Computed values

Tl2PbCl2F2 in I4/mmm by r²SCAN+rVV10 => mh* (ab plane) 0.39 m0
Cu3 Pt3 Sc2 in Pmmm by r2SCAN meta-GGA => density of states at the Fermi energy 0.46 per eV per atom
Cl1 H3 Rb4 in Cmmm by r²SCAN with spin–orbit coupling => energy separation of the spin-split valence bands 0.00 meV, valence-band spin-splitting strength αv 0.00 eV Å, CB spin splitting 0.00 meV, conduction band spin splitting parameter αc 0.00 eV Å
Co1 Cr1 O6 Y2 in P2_1/c by r²SCAN+U => me*[100] 2.5 m0, me* along b 2.6 m0, conduction-band effective mass normal to the (001) plane 11 m0
La1 Pd4 Pt1 in Cmmm by r2SCAN meta-GGA => shear elastic modulus 53.5 GPa, Young's modulus 143 GPa, lateral contraction ratio ν 0.34, crystal density 11.4 g/cm³, modulus of hydrostatic compression 150 GPa, elastic anisotropy index Aᵁ 0.14
Ca2 F7 Sr1 in C2/m by r2SCAN meta-GGA => atomic volume 15 Å3/atom
Mo1 O6 Ta1 Ti1 in P-31c by r²SCAN+U => mh* (ab plane) 18 m0, hole effective mass along the c axis 15 m0
Cl9 Na2 Nb3 in C2/m by r2SCAN meta-GGA => DOS effective mass md* of the conduction band 7.7 m0, CB effective density of states at 300 K 5.3e+20 cm^-3, energy separation to the next conduction band 0.00 eV, effective hole mass 6.3 m0, density-of-states mass md* for holes 6.3 m0, effective density of states for holes at T = 300 K 4e+20 cm^-3
Al2 Ir2 Mg1 in P4/mbm by r2SCAN meta-GGA => spectral extent of optical hyperbolicity 0.48 eV, mean imaginary part of the interband dielectric function from 800 to 2500 nm 36
Br2 Fe2 O5 Sr3 in I4/mmm by r²SCAN+U+rVV10 => average partial charge on strontium by Bader partitioning 1.59 e, average partial charge on iron by Bader partitioning 1.82 e, average partial charge on oxygen by Bader partitioning -1.37 e, average partial charge on bromine by Bader partitioning -0.78 e
Cu2 F6 Hg2 S1 in Fd-3m by r2SCAN meta-GGA => imaginary dielectric function ε2 (interband only) at 0.5 eV 7.4, imaginary dielectric function ε2 (interband only) at 0.75 eV 1.2, imaginary dielectric function ε2 (interband only) at 1 eV 0.14, imaginary dielectric function ε2 (interband only) at 1.25 eV 0.04, imaginary dielectric function ε2 (interband only) at 1.5 eV 0.04, imaginary dielectric function ε2 (interband only) at 2 eV 0.83
Ag1 F8 Ge1 Li2 in Cmmm by r2SCAN meta-GGA => lithium electric field gradient (Vzz) -0.051 ×10²¹ V/m², ηQ(Li) 0.02, Li NQCC (absolute value) 0.049 MHz, highest pure quadrupole resonance frequency of lithium 0.025 MHz, silver electric field gradient (Vzz) 12.1 ×10²¹ V/m², ηQ(Ag) 0.37